First-principles data

WHfTe2S2 in Cm
functional: rVV10
bulk modulus: 42 GPa

CsSrSb in P4/nmm
functional: PET-OMAD-S (machine-learned potential)
bulk modulus: 16 GPa

Hf4Zr2AlAs2 in Amm2
functional: GGA-PBEsol
bulk modulus: 133 GPa

Na6MgSn2 in C2/m
functional: MACE-MPA-0 (machine-learned potential)
bulk modulus: 16 GPa